Simulation summary

## VCrFeSi (space group F-43m)
GGA-PBEsol results
unit-cell edge length a: 5.631 Å